Relaxed structures from a DFT study of Be on Ga's site at the Sb core of the 90° Shockley partial in GaSb (F-43m)

They can include metastable forms and reference structures, such as a clean host or a free molecule. Learned potentials proposed many of the starting structures, and made any amorphous part.

The defect in the dipole's cell (BeGa287Sb288, charge -1), relaxed in r2SCAN:
576
Lattice="21.2393 -21.3152 0.0118 23.7565 21.3152 -0.032 0 0 17.3492" pbc="T T T"
Sb 22.116 -18.208 0.014
Ga 24.592 -17.31 0.011
Sb 24.487 -14.653 0.008
Sb 16.968 -14.643 0.013
Ga 19.477 -13.754 0.014
Ga 26.954 -13.718 0.002
Sb 11.881 -11.103 0.022
Sb 19.443 -11.09 0.01
Sb 26.922 -11.076 -0.001
Ga 21.953 -10.207 0.007
Sb 29.431 -7.559 -0.005
Sb 21.987 -7.547 0.007
Ga 24.495 -6.654 0.003
Ga 31.92 -6.687 0.018
Ga 9.304 -6.622 0.018
Ga 16.984 -6.648 0.001
Sb 9.212 -3.957 0.018
Sb 24.618 -3.994 0.003
Sb 31.974 -4.04 0.024
Ga 4.146 -3.104 0.018
Ga 19.659 -3.109 0
Ga 27.13 -3.093 -0.001
Sb 20.014 -0.461 0
Ga 1.224 0.447 0.036
Sb 22.857 3.103 -0.004
Sb 38.329 3.06 0.024
Sb 15.517 3.234 -0.002
Ga 25.383 4.007 -0.003
Ga 40.827 4.011 -0.004
Ga 17.996 4.054 0
Sb 33.1 6.582 0.032
Sb 18.065 6.687 0.004
Sb 25.502 6.665 -0.002
Ga 28.026 7.544 0.003
Ga 35.623 7.514 0.003
Ga 20.55 7.564 -0.004
Sb 20.573 10.21 0.001
Sb 28.063 10.209 -0.002
Ga 15.607 11.051 0.024
Ga 23.06 11.108 -0.008
Ga 30.582 11.094 0.013
Sb 23.021 13.763 -0.01
Sb 30.555 13.764 -0.005
Ga 18.05 14.577 -0.014
Ga 25.513 14.655 -0.012
Sb 25.406 17.313 -0.019
Ga 20.396 18.182 -0.014
Sb 3.768 -0.448 0.099
Ga 8.599 0.429 0.078
Ga 33.099 3.882 0.12
Sb 15.579 13.686 0.069
Ga 34.465 -3.198 0.199
Ga 14.95 0.674 0.341
Sb 34.892 -0.625 0.805
Ga 12.661 0.661 1.338
Sb 37.588 -0.654 1.92
Sb 13.229 -3.861 2.002
Sb 11.878 3.153 2.021
Sb 30.627 -11.097 2.143
Ga 13.174 -6.55 2.094
Ga 15.86 -3.046 2.142
Sb 31.277 -0.456 2.132
Sb 23.735 -0.444 2.15
Ga 26.288 0.457 2.09
Ga 42.504 0.468 2.142
Ga 7.029 4.054 2.121
Ga 14.288 4.147 2.132
Ga 9.416 7.592 2.095
Ga 24.117 18.193 2.148
Sb 18.381 -18.195 2.181
Ga 20.871 -17.295 2.183
Sb 20.75 -14.642 2.178
Sb 28.189 -14.622 2.152
Ga 15.64 -13.811 2.181
Ga 23.244 -13.755 2.173
Sb 15.647 -11.118 2.172
Sb 23.204 -11.098 2.17
Ga 33.126 -10.282 2.158
Ga 10.623 -10.166 2.194
Ga 18.17 -10.214 2.181
Ga 25.694 -10.196 2.171
Sb 33.114 -7.658 2.164
Sb 10.635 -7.467 2.181
Sb 18.212 -7.539 2.187
Sb 25.726 -7.544 2.169
Ga 20.741 -6.66 2.178
Ga 28.221 -6.654 2.16
Sb 5.455 -3.97 2.195
Sb 20.869 -3.996 2.183
Sb 28.332 -3.998 2.161
Ga 37.986 -3.265 2.167
Ga 23.397 -3.094 2.167
Ga 30.821 -3.088 2.186
Ga 7.963 -3.022 2.231
Sb 16.415 -0.431 2.243
Ga 18.908 0.445 2.202
Sb 4.593 3.1 2.169
Sb 19.149 3.101 2.172
Sb 26.643 3.105 2.151
Ga 36.842 3.814 2.173
Ga 21.646 3.999 2.168
Ga 29.219 3.959 2.159
Sb 36.874 6.537 2.157
Sb 29.299 6.637 2.162
Sb 21.763 6.655 2.166
Sb 14.351 6.757 2.167
Ga 31.846 7.498 2.206
Ga 16.846 7.563 2.174
Ga 24.263 7.56 2.166
Sb 16.852 10.194 2.188
Sb 24.304 10.22 2.165
Sb 31.869 10.195 2.179
Ga 19.329 11.088 2.17
Ga 26.81 11.113 2.165
Sb 19.287 13.733 2.169
Sb 26.786 13.777 2.161
Ga 21.761 14.636 2.161
Ga 29.295 14.68 2.167
Sb 21.649 17.288 2.151
Sb 23.768 20.852 2.159
Ga 35.585 -6.8 2.275
Ga 5.081 0.456 2.25
Sb 34.257 2.831 2.294
Sb 35.545 -4.175 2.377
Sb 7.673 -0.358 2.415
Be 33.564 0.416 2.585
Sb 12.67 -0.38 3.87
Ga 12.081 -2.975 4.226
Sb 41.218 -0.464 4.248
Ga 29.913 0.432 4.197
Ga 38.638 0.442 4.189
Ga 10.672 4.107 4.22
Sb 10.655 6.736 4.248
Sb 16.965 -14.657 4.342
Sb 24.481 -14.655 4.343
Ga 19.476 -13.765 4.343
Ga 26.959 -13.765 4.335
Sb 19.447 -11.103 4.341
Sb 26.909 -11.118 4.334
Ga 14.392 -10.163 4.329
Ga 21.955 -10.216 4.339
Ga 29.39 -10.245 4.318
Sb 21.993 -7.557 4.338
Sb 29.388 -7.613 4.327
Sb 14.411 -7.467 4.303
Ga 31.886 -6.831 4.33
Ga 24.496 -6.654 4.334
Sb 31.896 -4.217 4.317
Sb 24.619 -3.999 4.329
Ga 19.624 -3.086 4.348
Ga 27.125 -3.101 4.32
Sb 27.413 -0.451 4.29
Ga 1.244 0.457 4.329
Sb 15.436 3.1 4.276
Sb 22.872 3.104 4.333
Sb 38.299 3.089 4.307
Sb 8.205 3.227 4.323
Ga 17.923 3.984 4.334
Ga 25.4 4.003 4.321
Ga 40.822 3.996 4.305
Sb 18.035 6.638 4.34
Sb 25.518 6.668 4.327
Ga 20.524 7.531 4.333
Ga 35.626 7.498 4.329
Ga 13.127 7.602 4.334
Ga 28.043 7.557 4.324
Sb 13.118 10.224 4.339
Sb 20.559 10.183 4.333
Sb 28.089 10.232 4.327
Ga 23.045 11.091 4.334
Ga 30.613 11.14 4.337
Sb 23.009 13.748 4.33
Sb 30.621 13.83 4.329
Ga 18.049 14.6 4.346
Ga 25.499 14.64 4.326
Sb 25.383 17.296 4.319
Ga 20.402 18.201 4.314
Sb 22.125 -18.204 4.35
Ga 24.601 -17.305 4.351
Sb 11.882 -11.114 4.354
Ga 16.958 -6.609 4.353
Ga 9.388 -6.5 4.358
Sb 39.21 -4.069 4.358
Sb 17.049 -3.936 4.362
Sb 9.413 -3.789 4.359
Ga 4.112 -3.118 4.352
Sb 3.754 -0.459 4.352
Sb 19.995 -0.44 4.423
Ga 15.155 0.428 4.391
Ga 22.547 0.452 4.358
Sb 30.445 3.055 4.354
Ga 33.079 3.864 4.425
Sb 33.097 6.569 4.397
Ga 15.618 11.038 4.366
Sb 15.598 13.664 4.406
Ga 34.29 -3.223 4.538
Ga 8.788 0.659 4.69
Sb 33.805 -0.616 4.905
Ga 11.072 0.65 5.692
Sb 31.196 -0.656 6.231
Sb 37.66 -0.505 6.431
Ga 42.486 0.453 6.42
Sb 11.818 3.14 6.369
Ga 9.428 7.576 6.438
Sb 18.351 -18.206 6.511
Ga 20.85 -17.311 6.516
Sb 20.737 -14.653 6.517
Sb 28.188 -14.613 6.52
Ga 23.234 -13.768 6.514
Ga 15.697 -13.75 6.51
Sb 15.673 -11.077 6.494
Sb 23.191 -11.111 6.511
Sb 30.632 -11.102 6.484
Ga 10.624 -10.173 6.521
Ga 18.195 -10.199 6.507
Ga 25.682 -10.216 6.501
Ga 33.117 -10.245 6.519
Sb 25.704 -7.566 6.504
Sb 33.109 -7.62 6.526
Sb 10.634 -7.475 6.523
Sb 18.232 -7.536 6.502
Ga 20.757 -6.658 6.505
Ga 28.197 -6.699 6.497
Ga 13.17 -6.555 6.493
Sb 28.271 -4.056 6.497
Sb 5.428 -4.005 6.51
Sb 20.885 -4 6.5
Sb 13.218 -3.863 6.482
Ga 30.764 -3.252 6.465
Ga 37.956 -3.167 6.508
Ga 7.923 -3.05 6.507
Ga 23.414 -3.099 6.499
Sb 23.769 -0.453 6.511
Ga 26.283 0.473 6.481
Sb 4.593 3.113 6.51
Sb 19.126 3.091 6.506
Sb 26.624 3.119 6.501
Ga 14.304 4.004 6.461
Ga 21.638 3.986 6.497
Ga 29.178 3.998 6.486
Ga 37.029 3.972 6.522
Ga 7.04 4.067 6.52
Sb 21.757 6.647 6.501
Sb 36.946 6.646 6.499
Sb 14.329 6.654 6.482
Sb 29.285 6.663 6.503
Ga 16.815 7.526 6.509
Ga 24.262 7.544 6.496
Ga 31.826 7.529 6.531
Sb 16.84 10.168 6.532
Sb 24.3 10.205 6.499
Sb 31.862 10.215 6.512
Ga 19.323 11.059 6.502
Ga 26.807 11.094 6.496
Sb 19.295 13.705 6.499
Sb 26.774 13.756 6.493
Ga 21.759 14.643 6.496
Ga 29.28 14.651 6.491
Sb 21.651 17.301 6.488
Ga 24.123 18.205 6.488
Sb 23.796 20.868 6.465
Ga 35.593 -6.784 6.576
Sb 35.555 -4.155 6.637
Ga 15.813 -3.006 6.555
Sb 7.334 -0.435 6.613
Ga 18.679 0.45 6.581
Ga 4.853 0.451 6.559
Sb 34.513 3.044 6.626
Sb 16.075 -0.347 6.738
Ga 35.201 0.449 6.881
Sb 11.071 -0.412 8.202
Ga 30.167 0.441 8.52
Sb 14.446 -7.518 8.639
Ga 11.711 -3.005 8.552
Sb 27.57 -0.455 8.589
Sb 41.379 -0.467 8.628
Ga 38.894 0.434 8.551
Sb 30.479 3.088 8.632
Ga 10.685 4.087 8.557
Sb 10.647 6.714 8.606
Ga 13.131 7.558 8.646
Sb 22.115 -18.208 8.687
Ga 24.591 -17.31 8.685
Sb 24.487 -14.653 8.682
Sb 16.971 -14.64 8.685
Ga 19.48 -13.752 8.688
Ga 26.953 -13.719 8.676
Sb 11.882 -11.101 8.695
Sb 19.444 -11.089 8.684
Sb 26.921 -11.077 8.673
Ga 14.405 -10.196 8.668
Ga 21.954 -10.206 8.68
Ga 29.412 -10.206 8.652
Sb 29.429 -7.561 8.667
Sb 21.988 -7.546 8.681
Ga 24.496 -6.654 8.675
Ga 31.92 -6.696 8.689
Ga 9.304 -6.623 8.692
Ga 16.985 -6.647 8.674
Sb 39.202 -4.1 8.653
Sb 9.212 -3.958 8.693
Sb 17.108 -3.986 8.668
Sb 24.619 -3.993 8.674
Sb 31.967 -4.047 8.685
Ga 4.145 -3.104 8.693
Ga 19.661 -3.108 8.673
Ga 27.132 -3.094 8.662
Sb 20.018 -0.461 8.674
Ga 1.223 0.447 8.711
Ga 22.534 0.454 8.654
Sb 8.267 3.107 8.658
Sb 22.858 3.102 8.67
Sb 38.345 3.061 8.679
Sb 15.517 3.234 8.673
Ga 33.082 3.901 8.737
Ga 25.384 4.007 8.668
Ga 40.839 4.014 8.665
Ga 17.996 4.055 8.675
Sb 33.1 6.596 8.697
Sb 18.065 6.688 8.679
Sb 25.502 6.665 8.671
Ga 28.027 7.543 8.674
Ga 35.629 7.517 8.667
Ga 20.55 7.564 8.671
Sb 13.123 10.185 8.655
Sb 20.573 10.211 8.676
Sb 28.064 10.208 8.673
Ga 15.606 11.054 8.698
Ga 23.06 11.107 8.667
Ga 30.584 11.091 8.684
Sb 15.578 13.69 8.738
Sb 23.021 13.763 8.665
Sb 30.556 13.762 8.669
Ga 18.05 14.576 8.66
Ga 25.513 14.655 8.663
Sb 25.406 17.313 8.656
Ga 20.397 18.182 8.659
Sb 3.767 -0.448 8.775
Ga 8.599 0.429 8.753
Ga 34.467 -3.259 8.863
Ga 14.951 0.674 9.016
Sb 34.973 -0.677 9.345
Ga 12.661 0.661 10.013
Sb 37.609 -0.654 10.589
Sb 13.23 -3.861 10.677
Sb 11.878 3.153 10.696
Sb 28.188 -14.622 10.827
Ga 23.243 -13.757 10.848
Sb 15.651 -11.109 10.847
Sb 23.201 -11.101 10.845
Sb 30.626 -11.097 10.817
Ga 33.126 -10.283 10.833
Ga 25.691 -10.202 10.845
Sb 33.113 -7.657 10.839
Sb 25.718 -7.551 10.843
Ga 28.212 -6.67 10.835
Ga 13.175 -6.551 10.769
Sb 28.307 -4.015 10.835
Ga 37.998 -3.267 10.841
Ga 23.399 -3.094 10.84
Ga 15.861 -3.046 10.816
Sb 31.108 -0.497 10.794
Sb 23.737 -0.444 10.823
Ga 26.291 0.458 10.761
Ga 42.501 0.469 10.819
Sb 4.592 3.1 10.844
Sb 19.15 3.101 10.846
Sb 26.642 3.105 10.825
Ga 36.931 3.853 10.844
Ga 21.647 3.998 10.843
Ga 29.216 3.961 10.833
Ga 7.028 4.054 10.795
Ga 14.288 4.148 10.806
Sb 29.298 6.637 10.836
Sb 36.883 6.564 10.832
Sb 21.764 6.655 10.84
Sb 14.351 6.758 10.842
Ga 9.416 7.591 10.769
Ga 16.845 7.564 10.848
Ga 24.264 7.559 10.84
Sb 24.304 10.219 10.839
Ga 19.328 11.088 10.845
Ga 26.81 11.113 10.839
Sb 19.287 13.734 10.844
Sb 26.787 13.776 10.835
Ga 21.76 14.636 10.835
Ga 29.296 14.678 10.842
Sb 21.648 17.288 10.826
Ga 24.117 18.193 10.823
Sb 23.766 20.852 10.836
Sb 18.383 -18.194 10.855
Ga 20.873 -17.296 10.858
Sb 20.75 -14.643 10.852
Ga 15.655 -13.799 10.855
Ga 10.624 -10.167 10.868
Ga 18.175 -10.21 10.855
Sb 10.636 -7.468 10.855
Sb 18.214 -7.536 10.861
Ga 20.743 -6.658 10.852
Sb 5.455 -3.971 10.87
Sb 20.87 -3.995 10.857
Ga 30.803 -3.154 10.861
Ga 7.963 -3.022 10.906
Sb 16.417 -0.431 10.917
Ga 18.91 0.445 10.876
Ga 5.08 0.456 10.925
Ga 31.845 7.497 10.88
Sb 16.851 10.197 10.863
Sb 31.87 10.195 10.853
Ga 35.587 -6.809 10.952
Sb 34.287 3.005 10.969
Sb 35.555 -4.18 11.055
Sb 7.673 -0.359 11.09
Ga 33.558 0.434 11.289
Sb 12.671 -0.38 12.545
Ga 12.081 -2.976 12.9
Sb 41.211 -0.465 12.924
Ga 29.879 0.444 12.919
Ga 38.628 0.445 12.887
Sb 15.436 3.1 12.95
Ga 10.672 4.108 12.894
Sb 10.655 6.736 12.923
Sb 22.123 -18.205 13.026
Ga 24.6 -17.306 13.026
Sb 16.966 -14.656 13.019
Sb 24.48 -14.657 13.018
Ga 19.478 -13.765 13.019
Ga 26.958 -13.767 13.011
Sb 11.882 -11.112 13.03
Sb 19.446 -11.103 13.017
Sb 26.907 -11.121 13.009
Ga 14.393 -10.162 13.005
Ga 21.955 -10.217 13.014
Ga 29.389 -10.249 12.993
Sb 21.991 -7.558 13.013
Sb 29.383 -7.618 13.004
Sb 14.412 -7.467 12.978
Ga 31.883 -6.843 13.009
Ga 24.494 -6.657 13.01
Ga 16.959 -6.609 13.028
Ga 9.389 -6.501 13.033
Sb 31.882 -4.228 13.008
Sb 39.211 -4.069 13.037
Sb 24.614 -4.001 13.005
Sb 17.05 -3.936 13.037
Sb 9.414 -3.79 13.034
Ga 4.112 -3.118 13.026
Ga 19.625 -3.086 13.023
Ga 27.119 -3.107 13.002
Sb 3.753 -0.459 13.027
Sb 27.389 -0.453 12.976
Ga 1.242 0.457 13.005
Ga 22.55 0.451 13.034
Sb 22.872 3.103 13.007
Sb 30.438 3.061 13.034
Sb 38.311 3.091 13
Sb 8.205 3.227 12.998
Ga 17.923 3.984 13.008
Ga 25.401 4.002 12.999
Ga 40.834 3.998 12.985
Sb 18.035 6.638 13.014
Sb 25.518 6.668 13.002
Ga 20.524 7.531 13.007
Ga 35.629 7.501 13.014
Ga 13.127 7.603 13.009
Ga 28.044 7.556 13.003
Sb 13.117 10.225 13.015
Sb 20.559 10.183 13.007
Sb 28.089 10.231 13.002
Ga 15.617 11.039 13.042
Ga 23.045 11.091 13.008
Ga 30.614 11.138 13.014
Sb 23.009 13.748 13.004
Sb 30.621 13.829 13.004
Ga 18.049 14.6 13.022
Ga 25.499 14.64 13.001
Sb 25.383 17.296 12.994
Ga 20.403 18.2 12.99
Sb 19.997 -0.44 13.097
Ga 15.156 0.427 13.065
Sb 33.093 6.584 13.083
Sb 15.598 13.665 13.087
Ga 34.291 -3.28 13.225
Ga 33.065 3.885 13.155
Ga 8.789 0.66 13.364
Sb 33.803 -0.688 13.76
Ga 11.072 0.65 14.367
Sb 31.151 -0.665 14.947
Sb 11.818 3.14 15.043
Sb 37.642 -0.507 15.124
Ga 42.479 0.452 15.099
Ga 14.304 4.004 15.135
Ga 9.428 7.576 15.113
Sb 23.792 20.867 15.14
Sb 18.35 -18.207 15.193
Ga 20.849 -17.312 15.194
Sb 20.736 -14.654 15.193
Sb 28.188 -14.613 15.195
Ga 15.696 -13.751 15.187
Ga 23.233 -13.77 15.19
Sb 15.672 -11.078 15.17
Sb 23.19 -11.113 15.187
Sb 30.631 -11.102 15.16
Ga 10.624 -10.173 15.2
Ga 18.194 -10.2 15.183
Ga 25.68 -10.219 15.176
Ga 33.117 -10.246 15.195
Sb 25.699 -7.57 15.18
Sb 33.108 -7.62 15.207
Sb 10.634 -7.475 15.198
Sb 18.231 -7.537 15.178
Ga 20.756 -6.659 15.181
Ga 28.193 -6.706 15.176
Ga 13.17 -6.555 15.168
Sb 28.258 -4.063 15.18
Sb 5.428 -4.005 15.184
Sb 20.883 -4.001 15.176
Sb 13.218 -3.863 15.157
Ga 30.75 -3.267 15.162
Ga 37.957 -3.167 15.188
Ga 7.923 -3.05 15.181
Ga 23.412 -3.1 15.178
Ga 15.813 -3.007 15.229
Sb 23.765 -0.453 15.191
Ga 4.853 0.451 15.233
Ga 26.277 0.474 15.176
Sb 4.594 3.113 15.185
Sb 19.126 3.091 15.18
Sb 26.623 3.119 15.179
Ga 21.638 3.986 15.172
Ga 29.177 3.996 15.181
Ga 37.027 3.973 15.211
Ga 7.04 4.067 15.195
Sb 21.757 6.647 15.175
Sb 36.944 6.646 15.182
Sb 14.329 6.653 15.157
Sb 29.284 6.662 15.182
Ga 16.815 7.526 15.184
Ga 24.262 7.544 15.171
Ga 31.825 7.531 15.225
Sb 16.841 10.167 15.207
Sb 24.3 10.205 15.173
Sb 31.862 10.216 15.192
Ga 19.323 11.059 15.177
Ga 26.807 11.094 15.171
Sb 19.295 13.705 15.175
Sb 26.774 13.756 15.167
Ga 21.759 14.643 15.171
Ga 29.28 14.651 15.166
Sb 21.651 17.301 15.164
Ga 24.123 18.205 15.162
Ga 35.592 -6.786 15.261
Sb 35.558 -4.157 15.341
Sb 7.334 -0.435 15.287
Ga 18.679 0.449 15.255
Sb 34.512 3.042 15.329
Sb 16.075 -0.347 15.412
Ga 35.212 0.459 15.697
Sb 11.071 -0.412 16.876
Ga 11.711 -3.005 17.227
Ga 38.883 0.434 17.239
Ga 10.685 4.087 17.232
Ga 14.403 -10.198 17.344
Ga 29.413 -10.203 17.328
Sb 14.445 -7.519 17.314
Sb 39.201 -4.099 17.334
Sb 17.107 -3.986 17.343
Sb 27.575 -0.456 17.277
Sb 41.371 -0.468 17.306
Ga 30.173 0.43 17.273
Ga 22.529 0.455 17.332
Sb 8.268 3.107 17.333
Sb 30.485 3.081 17.314
Sb 10.647 6.714 17.281
Ga 13.131 7.557 17.321
Sb 13.124 10.184 17.331
